Q: What does DFT-HSE06 give for the neutral Ir vacancy in WIr3 (No. 221) (32-atom cell, W-rich) (remark: doubtful: it includes the strain energy of another functional's geometry)?
A: The E_form is 2.33 eV.

Q: What does r2SCAN+SOC give for the Nb6Mo (1 0 0) surface (No. 12) (5.1 Å film)?
A: The work function Φ is 4.05 eV.